Calculations on hexagonal LaNi2Pt3 in P6/mmm with DFT-r2SCAN yield an rms Fermi velocity of 3.54 10⁵ m/s, a plasma frequency along the a axis of 3.68 eV, a b-axis plasma frequency of 3.68 eV and a c-axis plasma frequency of 3.85 eV.
Calculations on tetragonal TiTaAl2 in P4/mmm with DFT-r2SCAN yield an rms Fermi velocity of 6.03 10⁵ m/s, a plasma frequency along the a axis of 5.53 eV, a b-axis plasma frequency of 5.53 eV and a c-axis plasma frequency of 5.72 eV.
With DFT-r2SCAN, we obtain for orthorhombic NbAl in Cmmm an rms Fermi velocity of 6.74 10⁵ m/s, a plasma frequency along the a axis of 4.73 eV, a b-axis plasma frequency of 5.43 eV and a c-axis plasma frequency of 6.20 eV.
With DFT-r2SCAN, we obtain for cubic Ca3Co4Si4 in I-43m an rms Fermi velocity of 2.18 10⁵ m/s.
Calculations on trigonal ScHfCuAl3 in P-3m1 with DFT-r2SCAN yield an rms Fermi velocity of 3.07 10⁵ m/s, a plasma frequency along the a axis of 2.73 eV, a b-axis plasma frequency of 2.73 eV and a c-axis plasma frequency of 2.19 eV.
Calculations on hexagonal AcAl3 in P63/mmc with DFT-r2SCAN yield an rms Fermi velocity of 5.53 10⁵ m/s, a plasma frequency along the a axis of 2.67 eV, a b-axis plasma frequency of 2.67 eV and a c-axis plasma frequency of 4.64 eV.
Calculations on trigonal TiFeOs2Al2 in P-3m1 with DFT-r2SCAN yield an rms Fermi velocity of 2.17 10⁵ m/s, a plasma frequency along the a axis of 1.81 eV, a b-axis plasma frequency of 1.81 eV and a c-axis plasma frequency of 1.78 eV.
With DFT-r2SCAN, we obtain for AcAl2 in Fd-3m an rms Fermi velocity of 5.40 10⁵ m/s, a plasma frequency along the a axis of 4.10 eV, a b-axis plasma frequency of 4.10 eV and a c-axis plasma frequency of 4.10 eV.
With DFT-r2SCAN, we obtain for monoclinic Ta2IrAl3 in Pm an rms Fermi velocity of 1.63 10⁵ m/s, a plasma frequency along the a axis of 1.41 eV, a b-axis plasma frequency of 1.62 eV and a c-axis plasma frequency of 1.45 eV.
Calculations on orthorhombic Ta3NbNi2 in Fmm2 with DFT-r2SCAN yield an rms Fermi velocity of 3.10 10⁵ m/s, a plasma frequency along the a axis of 4.34 eV, a b-axis plasma frequency of 3.69 eV and a c-axis plasma frequency of 3.49 eV.
Calculations on tetragonal Mn2Co in I4/mmm with DFT-r2SCAN yield an rms Fermi velocity of 2.17 10⁵ m/s, a plasma frequency along the a axis of 1.32 eV, a b-axis plasma frequency of 1.32 eV and a c-axis plasma frequency of 0.77 eV.